Ca₃Mg₆Sb₂PAs₃ (P31m); HSE06 hybrid DFT; electron effective mass m* 0.34 m₀
Lu₄P₃Bi (Pm3̄m); SOGGA11; vL (polycrystal) 4.179 km s⁻¹; vt (polycrystal) 2.512 km s⁻¹; Debye temperature derived from elastic moduli 285.9 K
Co4Pt3Ni3 (P3m1); EAM (force field); G_Hill 58.39 GPa; Young's modulus E in the Hill approximation 158.6 GPa; elastic stiffness coefficient c11 263.8 GPa; elastic stiffness coefficient c12 166.0 GPa; elastic stiffness coefficient c13 132.9 GPa; elastic stiffness coefficient c33 289.3 GPa
ScRh₂Ga₄ (R3̄m); MACE-MPA-0 (machine-learned potential); lowest zone-centre optic mode frequency (negative when imaginary) 78.30 cm-1
LaY₃Hf₄O₁₄ (R3̄m), -1% biaxial strain in the (0001) plane; DFT (PBEsol); ΔE vs. the undeformed cell 3.109 meV atom⁻¹; ⟨σ∥⟩ (tension positive) -3.642 GPa
IrBiTe (Pmn21); vdW-DF2; Debye temperature derived from elastic moduli 218.5 K
ordered Ag₂Cd₀.₅Hg₀.₅SnS₂Se₂ (P1), at 2 GPa; PET-MAD-S 1.6+D3(BJ) (machine-learned potential); average volume per atom 24.5 Å3/atom
Mg₄GaSn₅ (P4/mmm); r2SCAN meta-GGA; average volume per atom 23.4 Å3/atom